At the PET-OMAD-S (machine-learned potential) level, the (11-20) surface of ScInN2 in R-3m (14.8 Å film) shows a γ<sub>surf</sub> of 2.1 J/m^2.